Formula; Symmetry; Case; Functional; Remark; Energy of cleavage [J m-2]
MoWO₆; Pmn2₁; 2D slab, 2 layers; DFT (LDA); doubtful: it includes the strain energy of another functional's geometry; 0.30
TaS₂; R-3m; 2D slab, 3 layers; rSCAN; doubtful: it includes the strain energy of another functional's geometry; 0.01
PtHfSe₄; C2/m; 2D slab, 1 layer; PBE+D3(BJ); -; 0.42
BiSb₅Te₉; Cm; 2D slab, 1 layer; PBE+D3(BJ); -; 0.46
SbGaSe2Te; C2/m; sheet, 1 layer; PBE+D3(BJ); doubtful: the cells may differ in a second way, such as a distortion that only some of them made, so their differences needn't come from the stated change; 0.41
Bi3SbTe6; Cm; sheet, 1 layer; rVV10; -; 0.42
Tl₂O; R-3m; 2D slab, 2 layers; PBE+D3(BJ); -; 0.41
WSSe; R3m; 2D slab, 1 layer; PET-OMat-S+D3(BJ) (machine-learned potential); -; 0.55
3R-WS₂; -; 2D slab, 5 layers; SevenNet-0+D3(BJ) (machine-learned potential); -; 0.53
W₂S₃Se; C2/m; 2D slab, 1 layer; r2SCAN+D3(BJ)-ATM; -; 0.32
CdI2-type MgBr₂; -; 2D slab, 1 layer; PBE+D3(BJ); -; 0.20
In₂SeS; P6₃mc; 2D slab, 3 layers; PET-MAD-S 1.6+D3(BJ) (machine-learned potential); -; 0.32
GaInSSe; R3m; 2D slab, 3 layers; PBEsol+D3(BJ); -; 0.48
Sb₂SSeTe; R3m; 2D slab, 2 layers; PET-MAD-S 1.6+D3(BJ) (machine-learned potential); -; 0.36
ZrSnS4; P2/m; sheet, 2 layers; PET-MAD-S 1.6+D3(BJ) (machine-learned potential); -; 0.34
MoSSe; P-3m1; 2D slab, 2 layers; PET-MAD-S 1.6+D3(BJ) (machine-learned potential); -; 0.48